{"formula": "amorphous InGaZnO4", "case": "O atom (bonded to 1 In, 1 Ga and 1 Zn; 3.67 Å from the defect) at interstitial H (charge +1; as a hydroxyl; nearest metals Ga at 2.4 Å, Ga at 2.6 Å, In at 2.7 Å, In at 2.8 Å and In at 2.8 Å)", "xc": "HSE06 on r2SCAN geometries", "remark": "such values missed their lab check; a learned potential made the glass", "quadrupole coupling C_Q of ¹⁷O [MHz]": 5.64}